When an Au substitutional (Au_Rh) in face-centered cubic rhodium is calculated with RPBE (remark: the same calculation in PBEsol missed its lab check), the one third of the trace of the isotropic elastic dipole tensor, Tr(P)/3 (positive if the defect expands the lattice) is 5.8 eV. We ran RPBE on a Mg substitutional (Mg_W) in bcc tungsten (remark: the same calculation in PBEsol missed its lab check) and found that its one third of the trace of the isotropic elastic dipole tensor, Tr(P)/3 (positive if the defect expands the lattice) is 1.1 eV. We ran DFT-PBEsol on a Sn substitutional (Sn_Ir) in fcc iridium [Fm-3m] (remark: this method missed its lab check) and found that its one third of the trace of the isotropic elastic dipole tensor, Tr(P)/3 (positive if the defect expands the lattice) is 11.5 eV. When a Ni-on-Si antisite defect (Ni_Si) in fluorite-type nickel disilicide is calculated with RPBE (remark: not checked against measurements), the one third of the trace of the isotropic elastic dipole tensor, Tr(P)/3 (positive if the defect expands the lattice) is -6.1 eV. We ran DFT (r2SCAN) on interstitial Fe (Fe_i) in zinc-blende Si0.5Ge0.5 (ordered alloy, ground-state structure in each charge state) (remark: not checked against measurements) and found that its diagonal component of the isotropic elastic dipole tensor, P11 = P22 = P33 (charge state 0, positive for lattice expansion) is 1.2 eV. We ran DFT-PBEsol on C-site O (O_C) in cubic tantalum carbide (remark: not checked against measurements) and found that its one third of the trace of the isotropic elastic dipole tensor, Tr(P)/3 (positive if the defect expands the lattice) is 2.7 eV. We ran RPBE on interstitial B in Cu [Fm-3m] (in the lowest form on its migration path) (remark: the same calculation in PBEsol missed its lab check) and found that its one third of the trace of the isotropic elastic dipole tensor, Tr(P)/3 (positive if the defect expands the lattice) is 8.0 eV. When an Al substitutional (Al_Ta) in bcc tantalum is calculated with DFT (r2SCAN) (remark: the same calculation in PBEsol missed its lab check), the one third of the trace of the isotropic elastic dipole tensor, Tr(P)/3 (positive if the defect expands the lattice) is -2.6 eV. When Al-site Be (Be_Al) in B2 nickel monoaluminide is calculated with DFT (r2SCAN) (remark: not checked against measurements), the one third of the trace of the isotropic elastic dipole tensor, Tr(P)/3 (positive if the defect expands the lattice) is -5.7 eV. We ran DFT-PBEsol on interstitial Na (Na_i) in 3C-silicon carbide (at the energy minimum of the migration path) (remark: not checked against measurements) and found that its one third of the trace of the isotropic elastic dipole tensor, Tr(P)/3, in the +1 charge state with the Fermi energy at the valence-band edge (positive if the defect expands the lattice) is 20.0 eV. When an Y substitutional (Y_Al) in fcc aluminum is calculated with RPBE (remark: the same calculation in PBEsol missed its lab check), the one third of the trace of the isotropic elastic dipole tensor, Tr(P)/3 (positive if the defect expands the lattice) is 8.5 eV. When Zn-site Na (Na_Zn) in zinc-blende ZnS (ground-state structure at each charge state q) is calculated with DFT (r2SCAN) (remark: not checked against measurements), the one third of the trace of the isotropic elastic dipole tensor, Tr(P)/3, in the -1 charge state with the Fermi energy at the valence-band edge (positive if the defect expands the lattice) is 5.5 eV. We ran DFT (r2SCAN) on a Co vacancy (V_Co) in fluorite-type cobalt disilicide [Fm-3m] (remark: not checked against measurements) and found that its one third of the trace of the isotropic elastic dipole tensor, Tr(P)/3 (positive if the defect expands the lattice) is -4.5 eV. When interstitial Zn in zinc-blende GaAs [F-43m] (in the lowest form on its migration path) is calculated with DFT-PBEsol (remark: the same calculation in r2SCAN missed its lab check), the one third of the trace of the isotropic elastic dipole tensor, Tr(P)/3, in the +2 charge state with the Fermi energy at the valence-band edge (positive if the defect expands the lattice) is 8.1 eV. When interstitial Co (Co_i) in diamond-cubic germanium [Fd-3m] (ground-state structure at each charge state q) is calculated with DD-r2SCAN, the one third of the trace of the isotropic elastic dipole tensor, Tr(P)/3, in the +1 charge state with the Fermi energy at the valence-band edge (positive if the defect expands the lattice) is 3.6 eV. When a Bi substitutional (Bi_Si) in silicon-I (ground-state structure at each charge state q) is calculated with DD-r2SCAN, the diagonal component of the isotropic elastic dipole tensor, P11 = P22 = P33 (charge state 0, positive for lattice expansion) is 8.4 eV. When a Cu substitutional (Cu_Fe) in ferrite (iron) is calculated with RPBE (remark: this method missed its lab check), the one third of the trace of the isotropic elastic dipole tensor, Tr(P)/3 (positive if the defect expands the lattice) is 3.7 eV. We ran DD-r2SCAN on P-site O (O_P) in ZB indium phosphide (ground-state structure at each charge state q) and found that its diagonal component of the isotropic elastic dipole tensor, P11 = P22 = P33 (charge state 0, positive for lattice expansion) is -8.5 eV. We ran DFT (r2SCAN) on a Pt substitutional (Pt_Mo) in bcc molybdenum (remark: the same calculation in PBEsol missed its lab check) and found that its one third of the trace of the isotropic elastic dipole tensor, Tr(P)/3 (positive if the defect expands the lattice) is -0.7 eV. When B on C's site in rock-salt TiC [Fm-3m] is calculated with DFT-PBEsol (remark: not checked against measurements), the one third of the trace of the isotropic elastic dipole tensor, Tr(P)/3 (positive if the defect expands the lattice) is 3.8 eV. When a Cd substitutional (Cd_Nb) in body-centered cubic niobium is calculated with RPBE (remark: the same calculation in PBEsol missed its lab check), the one third of the trace of the isotropic elastic dipole tensor, Tr(P)/3 (positive if the defect expands the lattice) is 2.6 eV. When interstitial Na (Na_i) in zinc-blende gallium phosphide [F-43m] (at the energy minimum of the migration path) is calculated with DFT (r2SCAN) (remark: a rival form or path lies close; not checked against measurements), the one third of the trace of the isotropic elastic dipole tensor, Tr(P)/3, in the +1 charge state with the Fermi energy at the valence-band edge (positive if the defect expands the lattice) is 8.6 eV. When Zn on Ti's site in rock-salt TiN [Fm-3m] is calculated with RPBE (remark: not checked against measurements), the one third of the trace of the isotropic elastic dipole tensor, Tr(P)/3 (positive if the defect expands the lattice) is 2.1 eV. When a Cu substitutional (Cu_Ag) in face-centered cubic silver is calculated with DFT (r2SCAN) (remark: the same calculation in PBEsol missed its lab check), the one third of the trace of the isotropic elastic dipole tensor, Tr(P)/3 (positive if the defect expands the lattice) is -3.4 eV.